Computed values

A neutral Li monovacancy (VLi) (12-fold site) in Li₁₀N₃Br in P6̄m2 (28-atom cell) was studied in sX-LDA (remark: doubtful), where its computed largest spacing between adjacent energy levels near the Fermi level equals 0.239 eV.
A neutral native Tl interstitial (Tlᵢ) in TlHgRbCl₆ in P312 (27-atom cell) was studied in PBEsol, where its computed largest spacing between adjacent energy levels near the Fermi level equals 1.814 eV and its computed HOMO-LUMO energy gap ΔEHL equals 0.000 eV.
Within HSE06, neutral C at an interstitial site (Cᵢ) in Bi₅AuCa₈ in I4̄ (28-atom cell) is found to have a computed largest spacing between adjacent energy levels near the Fermi level of 0.462 eV and a computed HOMO-LUMO energy gap ΔEHL of 0.462 eV.
A neutral Te interstitial in Cd4Hg2Se3Te3 in P3m1 (36-atom cell) was studied in SCAN0, where its computed largest spacing between adjacent energy levels near the Fermi level equals 1.458 eV and its computed HOMO-LUMO energy gap ΔEHL equals 1.458 eV.
Within HSE06, Be3ZnS3Se in R3m is found to have a computed largest spacing between adjacent energy levels near the Fermi level of 2.509 eV and a computed HOMO-LUMO energy gap ΔEHL of 2.509 eV.
A P-for-Se substitution (PSe) (next to 4 Hg) in ordered Mg₀.₂₅Hg₀.₇₅Se₀.₅Te₀.₅ in Pmm2 (1 in 8) was studied in HSE06, where its computed largest spacing between adjacent energy levels near the Fermi level equals 0.419 eV and its computed HOMO-LUMO energy gap ΔEHL equals 0.000 eV.
Within r²SCAN, a Si-for-As substitution (SiAs) in ordered AlP₀.₅As₀.₅ in Pca2₁ (1 in 8) is found to have a computed largest spacing between adjacent energy levels near the Fermi level of 0.878 eV and a computed HOMO-LUMO energy gap ΔEHL of 0.000 eV.
Nb substituting for Ta in TlCu2TaS4 in Pm (1 in 4) was studied in LC-ωPBE, where its computed largest spacing between adjacent energy levels near the Fermi level equals 7.421 eV and its computed HOMO-LUMO energy gap ΔEHL equals 7.421 eV.